Computed values

## amorphous SiO2 with 4.1 OH per nm², band of the umbrella of CH3 bonded to N (one mode per cell) at the reacting site after the step O-H* + (O)2Hf(NEtMe)2* → (O)3Hf(NEtMe)* + HNEtMe (earlier: Hf(NEtMe)4 binds at O-H and loses NEtMe as HNEtMe, then the grafted group loses NEtMe as HNEtMe to another O-H), 1.5 nm² cell
r2SCAN+rVV10 results
remark: such values missed their lab check in r2SCAN+rVV10; one small patch, and a learned potential made the glass; the product may have lower forms
harmonic wavenumber: 1441 cm^-1